DFT results

| Compound | Case | Functional | Principal ¹⁴N hyperfine value (smallest in size) [MHz] | Principal ¹⁴N hyperfine value (middle in size) [MHz] | Principal ¹⁴N hyperfine value (largest in size) [MHz] | Core-polarization part of the isotropic ¹⁴N hyperfine coupling [MHz] |
|---|---|---|---|---|---|---|
| aluminum nitride | complex formed by a Ge substitutional on Al and a Hf substitutional on Al, charge -1, spin 1/2, about Cs symmetry, nucleus: N with 3 Al at 1.88 to 1.90 Å and 1 Ge at 2.00 Å, 4.11 Å from the atom with the most spin, mean of 2 alike | HSE | 14.1 | 14.3 | 18.4 | -0.99 |